According to rev-vdW-DF2, ordered Sn0.625Ge0.375O (space group P4mm, tetragonal) (P4mm configuration, 33% heteroatomic pairs) has an energy relative to the P4mm order with 50% unlike pairs of 4.138 meV/atom.